First-principles data

HSE06 hybrid DFT gives B on Si's site next to Y on Hf's site in HfSiO4 in I41/amd (in its lowest form at each charge) (remark: the pair may not be bound; the supercell may bias an open shell's anisotropy; a charge isn't stable at this strain; not checked against measurements) a CTL (-1/-2) referenced to the valence band edge, cell volume changed hydrostatically by +1.5% of 1.604 eV, a CTL (-1/-2) referenced to the valence band edge, +2% in-plane biaxial strain on (001) of 1.522 eV and a (-1/-2) charge transition level above the VBM at +1% strain under uniaxial stress along [100], most favorable defect orientation of 1.600 eV.
r2SCAN meta-GGA gives the bound Ar–vacancy pair, with the vacancy on the Ir site, in IrSi (iridium monosilicide) in #62 (Ar next to 1 Ir and 5 Si, host Si displaced off the lattice sites) (remark: not checked against measurements; the small cell strains the interstitial, raising its energy) an interstitial Ar–vacancy binding energy without zero-point correction (positive = attractive) of 2.16 eV and a ZPE-corrected binding energy of interstitial argon to the vacancy (positive for attraction) of 2.16 eV.
r2SCAN meta-GGA gives an O atom (bonded to 2 In and 1 Ga; 3.49 Å from the defect) at an O vacancy holding one H (charge -1; as H on metal; the missing O was bonded to 4 In; nearest metals In at 2.0 Å, In at 2.2 Å, In at 2.4 Å, In at 2.6 Å and Ga at 3.4 Å) in In-Ga-O in the amorphous phase (In:Ga at. ratio 2:1) (remark: not checked against measurements; a learned potential made the glass; it may ionize in a larger cell; metals trap two of the electrons, and in HSE06 such forms are almost never as stable as charge +1; includes a lasting rearrangement of the glass; without the cell's charged background, about 0.2 eV higher per unit of positive charge; with the core hole its sign may differ) an initial-state O 1s core-level binding energy shift relative to the O average in the defect-free film of 0.10 eV and a change in the atom's initial-state O 1s binding energy on introducing the defect of 0.38 eV.
HISS predicts that a Mg-vacancy complex (MgC–VC) in cubic diamond (carbon) (net spin 3 μB at charge -1 and 2 μB at charge -2) (remark: the spin is unsure) has a mass-weighted atomic displacement between the relaxed -1 and -2 charge states of 1.02 amu^½ Å and a largest shift in atomic position between the relaxed -1 and -2 charge states of 0.18 Å.
PBEsol on r2SCAN geometries gives Hf on Al's site in OsAl in Pm-3m (rich limits set by the pure elements or spontaneous vacancies, ignoring other compounds) (remark: not checked against measurements) a dissolution energy of Hf from bulk Hf (Os-rich) of -1.11 eV and a dissolution energy of Hf from bulk Hf (Al-rich) of -0.40 eV.
LAK + Landauer transport predicts that N at the Σ3 (110) twist grain boundary in bcc W (interstitial, 4.69 solute atoms per nm²) (remark: the same calculation in r2SCAN missed its lab check on pure metals' clean boundaries; the functionals differ widely on the added resistance; may not be converged) has a RA_doped − RA_clean of -0.54 fΩ m², a resistance-area product of 1.53 fΩ m², an average reflection probability R of 51.7 % and a Landauer conductance per unit area of 0.3378 ×10¹⁵ S/m².
r2SCAN+rVV10 + harmonic transition-state theory on rescaled r2SCAN geometries and vibrations gives Br hopping between interstitial positions in Al (aluminium) in #225 (remark: not checked against measurements; the small cell strains the interstitial, raising its energy; the small cell strains the saddle, raising its energy; the barrier differs much at the rougher settings that chose the path; most of the impurity would be trapped at vacancies, so a measured diffusivity would be lower) a base-10 logarithm of the diffusivity D (m²/s) at 100 °C of -11.2, a base-10 logarithm of the diffusivity D (m²/s) at 400 °C of -9.0, a base-10 logarithm of the diffusivity D (m²/s) at 800 °C of -8.0, a diffusion activation energy Q (from the slope of the Arrhenius plot at 400 °C) of 0.37 eV and a base-10 logarithm of the Arrhenius prefactor for diffusion in m²/s at 400 °C of -6.2.
HSE06 hybrid DFT predicts that a substitutional Al impurity at the Hf site complexed with an O vacancy (AlHf–VO) in HfO2 (hafnium(IV) oxide) in #29 (charge 0, spin 1/2, on the O site with 4 Hf at a mean 2.18 Å, about C1 symmetry, nucleus: Hf with 6 O at 2.03 to 2.25 Å, 3.42 Å from the atom with the most spin) (remark: hardly checked against measurements for such a metal; the electron may be partly the host's own; the orbital term is left out, and may be large; the isotropic part lacks core polarization) has a ¹⁷⁷Hf Fermi contact hyperfine interaction of 23.5 MHz and a ¹⁷⁷Hf dipolar HFC A_dip (A∥ = A_iso + 2A_dip) of 7.07 MHz.
LAK on r2SCAN geometries predicts that an O atom (bonded to 1 Ga and 2 Zn; 3.62 Å from the defect) at an O vacancy holding one H (charge +1; as H on metal; the missing O was bonded to 3 Ga; nearest metals Ga at 1.9 Å, Ga at 2.4 Å, Ga at 2.8 Å, Zn at 2.9 Å and Zn at 3.4 Å) in Ga-Zn-O in the amorphous phase (Ga:Zn at. ratio 1:1) (remark: such values missed their lab check; a learned potential made the glass) has a ¹⁷O NMR quadrupolar coupling parameter C_Q of -4.04 MHz.
r2SCAN+rVV10 on r2SCAN geometries gives the recoil ejection of Cl from the surface of molybdenum (100) (clean starting surface, added chlorine coverage 10.1 nm⁻²) (kick along the outward normal to the Cl atom, which has 2 Cl-Mo bonds to the surface and is outermost, 0.79 nm² cell at 0 K) (remark: the same calculation in r2SCAN missed its lab check on differences between elements' cohesive energies) an unrelaxed binding energy of Cl (cost of removal as a neutral atom, all atoms fixed) of 4.10 eV.
HSE06 hybrid DFT predicts that interstitial Pd in rhombohedral LaAlO3 in R-3c has a nearest-neighbour Pd–O distance, charge state +2 of 1.97 Å, a nearest-neighbour Pd–O distance, charge state +1 of 2.09 Å and a nearest-neighbour Pd–O distance, charge state 0 of 2.10 Å.
harmonic transition-state theory on rev-vdW-DF2 gives the CH3CCHC(CH3)O* → CH3C(O)CHCCH2* + H* step on a η2-CuAl(001) slab with Al/Cu termination, Miller indices referred to axes b < c < a (remark: this method missed its lab check on barriers) a log10 of the rate constant of the forward reaction in s⁻¹ at 200 °C of 7.4, a log10 of the rate constant of the forward reaction in s⁻¹ at 300 °C of 8.4, a log10 of the rate constant of the forward reaction in s⁻¹ at 400 °C of 9.1 and a log₁₀(k_−1/s⁻¹), reverse step, per site with θ = 1 for each reacting adsorbate, T = 300 °C of 7.9.
r2SCAN+rVV10//rev-vdW-DF2 predicts that the splitting of an adsorbed O2 molecule into 2 O adatoms on O-precovered Ir(211), initial O coverage 9.1 nm⁻² (1.09 nm² cell) (remark: the same calculation in rev-vdW-DF2 missed its lab check on clean surfaces' barriers; the layer rearranges into a higher form than its reference, and a lower one may exist; the layer has a lower arrangement that the search missed; the search may have missed a lower arrangement of the layer) has a forward activation barrier from the adsorbed reactant of 0.33 eV and an E_a of the reverse step, with the products adsorbed apart as the reference of 1.68 eV.
r2SCAN meta-GGA predicts that S replacing Si at the (211) twin in C11b-structured MoSi2 (substituting on the most compressed Si site, one solute atom per 0.85 nm²) (remark: not checked against measurements) has a solute segregation energy, referenced to a substitutional site in bulk MoSi2 (negative values favour segregation) of -0.61 eV.
DFT (PBEsol) gives HfSi2 (hafnium disilicide) in #63 (C49 structure, axes c < a < b, in tension along [010], other stresses relaxed) a true stress at 25% elongation of 18.5 GPa.
DD-r2SCAN predicts that Sr on Hf's site in HfZrO4 in Pc (net spin 1 μB at charge -1 and 0 μB at charge -2) (remark: one charge is never the lowest (negative U); the host also self-traps holes; such values missed their lab check) has a vertical excitation energy from the VBM to the defect level, initial charge state -1 of 3.09 eV.
LC-ωPBE-D3(BJ)/SMD//B3LYP-D4 predicts that the aqueous cleavage of the Ge-Ge bond of Ge(OH)3-GeH3 (a cluster model of germanium) by NH2O⁻ (3 further explicit waters, etchant at 1 mol/L, associative path) (remark: this method missed its lab check; ωB97M-V's barriers for Ge and SiGe are far above those from measured etch rates) has an effective activation Gibbs energy at 25 °C (maximum rise above the lowest preceding minimum, reactants included) of 97.3 kJ/mol and a log10 of the per-bond transition state theory rate in s⁻¹ at 25 °C in 1 M etchant of -4.3.
RPBE//rev-vdW-DF2 predicts that the reaction SiH3N(CH3)2* → N(CH3)2* + SiH3* on Ni-terminated δ-Ni2Si(100) (axes b < a < c) precovered with 22.9 Ni per nm² (1.05 nm² cell) has an apparent activation energy relative to the gas-phase reactant of 0.39 eV and an E_TS(covered) − E_TS(clean), both relative to the gas phase of 0.48 eV.
r2SCAN meta-GGA gives the bound I–vacancy pair, with the vacancy on the C site, in TaC (tantalum(IV) carbide) in #225 (I next to 6 Ta and 12 C) a minimum I-Ta distance of 2.59 Å, a minimum I-C distance of 3.16 Å and an I–vacancy distance (vacancy on the nearest ideal C site) of 0.00 Å.
LAK with a full core hole on r2SCAN geometries predicts that an O atom (neighbours Zn at 1.93 Å (which has 3 O), Zn at 1.94 Å (4 O), Zn at 2.01 Å (4 O), Zn at 2.13 Å (4 O); 1.95 Å from the defect) at an O vacancy (charge +2; the missing O was bonded to 4 Zn; nearest metals Zn at 2.1 Å, Zn at 2.4 Å, Zn at 2.5 Å, Zn at 3.1 Å and Zn at 3.2 Å) in In-Zn-O in the amorphous phase (In:Zn at. ratio 1:5) (1 eV broadening, energy scale calibrated to ZnO's measured peak) (remark: such values missed their lab check; a learned potential made the glass; includes a lasting rearrangement of the glass) has a X-ray absorption onset E_onset at the O K edge (0.25 Mb criterion) of 531.97 eV, an O K-edge absorption centroid position in the 528–548 eV window of 538.55 eV, an energy of the 1st of 2 peaks in the oxygen K-edge X-ray absorption spectrum of 533.6 eV and an absorption peak position E_peak at the O K edge (peak 2 of 2) of 544.5 eV.
r2SCAN meta-GGA predicts that vacancy-mediated migration of Ge in Ru2Al3 in #139 (starting from Ge on Ru's site and a vacancy of Ru, whose lowest pair has Ge moved to Al's site) (remark: not checked against measurements; the host rearranges differently round the pair and the lone vacancy) has a solute–vacancy binding enthalpy at 0 K (positive when the pair is bound) of 0.73 eV.
DD-PBE0 on r2SCAN geometries predicts that Sb_i in amorphous AlN (charge +1, mean over cells) (remark: not checked against measurements; a learned potential made the glass; a lower path may be missing) has a diffusion barrier for 10 Å of travel starting at the global-minimum site of 5.59 eV.
rev-vdW-DF2 gives the band of the bend of OH bonded to Ga and In (mixed with the torsion of OH bonded to Si; bend of OH bonded to two Zn; the 3rd highest in wavenumber of 5 such; 2 modes per cell) at the reacting site after the step O-SiH2(NEt2)* + H2O → O-SiH2(OH)* + HNEt2 (earlier: SiH2(NEt2)2 binds at O-H and loses NEt2 as HNEt2) on amorphous InGaZnO4 with a surface OH density of 6.9 nm⁻² (1.2 nm² cell) (remark: not checked against measurements; one small patch, and a learned potential made the glass; the product may have lower forms) an infrared intensity I_⊥ (per cell, field perpendicular to the surface plane) of 19 km/mol.
HSE06 hybrid DFT predicts that interstitial Pd (Pd_i) in galena (lead monosulfide) has a nearest-neighbour Pd–S distance, charge state 0 of 2.31 Å.
transition-state theory with Eckart tunneling on PBE0-D3(BJ)//ωB97X-D3(BJ) predicts that the gas-phase protolysis GeH4 + (CH3)3CNH2 → GeH3NHC(CH3)3 + H2 (remark: the same calculation in ωB97M-V missed its lab check on rates) has a log₁₀ of the second-order rate constant (cm³ molecule⁻¹ s⁻¹) in the infinite-pressure limit at 100 °C of -38.6, a log₁₀ of the second-order rate constant (cm³ molecule⁻¹ s⁻¹) in the infinite-pressure limit at 200 °C of -33.4, a log₁₀ of the second-order rate constant (cm³ molecule⁻¹ s⁻¹) in the infinite-pressure limit at 300 °C of -29.9 and a log₁₀ of the second-order rate constant (cm³ molecule⁻¹ s⁻¹) in the infinite-pressure limit at 400 °C of -27.4.
HSE06//r2SCAN+rVV10 predicts that the initially bare monoclinic WO3 (001) surface at a HBr coverage of 0.9 nm⁻² (1.08 nm² cell) has a valence band edge of the top half of the slab, referenced to the vacuum level of -8.11 eV and an E_CBM − E_vac for the slab's top half of -6.66 eV.
harmonic transition-state theory on r2SCAN+rVV10//rev-vdW-DF2 predicts that the reaction Al(EtCp)(CH3)* → Al(CH3)* + (EtCp)* on Al/Co-terminated CoAl(110) (remark: the same calculation in rev-vdW-DF2 missed its lab check on barriers; an adsorbate's ring lies on the surface, and has nearly left its metal; the slab's lower magnetic state isn't used) has a log10 of the rate constant of the forward reaction in s⁻¹ at 200 °C of 6.1, a log10 of the rate constant of the forward reaction in s⁻¹ at 300 °C of 7.3 and a log10 of the rate constant of the forward reaction in s⁻¹ at 400 °C of 8.2.
RPBE//r2SCAN+rVV10 predicts that the reaction SiHCl2* → SiCl2* + H* (decomposition of an adsorbed fragment; the group's H moves to a surface Ge atom that is two bonds from its site, and its Si atom bonds to a surface Ge atom that is two bonds from its site) at the two atoms of one dimer (Ge-SiHCl2 and Ge-H) on otherwise uncovered germanium (001) surface with 2×1 periodicity (2.56 nm² cell) (remark: not checked against measurements; a state with two lone dangling bonds may have a lower, spin-polarized form) has a ΔE_rxn of 0.47 eV.
HSE06 on r2SCAN geometries predicts that a Ga atom (bonded to 4 O; 3.80 Å from the defect) at an O vacancy (charge 0; the missing O was bonded to 3 Ga; nearest metals Ga at 1.3 Å, Ga at 1.4 Å, Ga at 3.0 Å, Ga at 3.2 Å and Ga at 3.5 Å) in amorphous Ga-Zn oxide (Ga:Zn = 5:1) (remark: such values missed their lab check; a learned potential made the glass; includes a lasting rearrangement of the glass) has a NQCC C_Q for Ga-71 of 12.9 MHz.
HSE06 hybrid DFT predicts that Li on B's site in h-BN in P63/mmc (remark: a further charge may be stable) has a q_max (stable charge states) of 1 e.
RPBE on r2SCAN geometries gives Mo hopping between interstitial positions in NiSi2 (nickel disilicide) in #225 (remark: not checked against measurements; a lower path may be missing) a migration energy for three-dimensional diffusion of 4.95 eV and a transition-state solution energy of Mo, highest saddle, vs. elemental bulk Mo of 4.98 eV.
r2SCAN ΔSCF on HSE06 geometries gives an O atom (bonded to 1 Al at 1.77 Å, 1 Ga at 1.88 Å and 1 Zn at 1.99 Å; bonded to the added Al; 1.5 Å into the amorphous InGa3Zn2O8 from the interface) at Al on Ga's site (charge 0; 2.1 Å into the amorphous InGa3Zn2O8 from the interface) in a stack of amorphous Al2O3 on amorphous InGa3Zn2O8 (remark: atoms' shifts narrowly missed their lab check; one small model of the interface) an O 1s core-electron binding energy shift (ΔCEBE), zeroed at the interior average of the amorphous InGa3Zn2O8 film without the defect of -0.35 eV.